formula & case & method & remark & peak electron-impact total ionization cross section (TICS) [Å²] \\
\hline
gaseous P(CF3) & name: (trifluoromethyl)phosphorus & binary-encounter-Bethe (BEB) theory on G0W0 levels//ωB97X-D3(BJ) & this method missed its lab check & 8.14 \\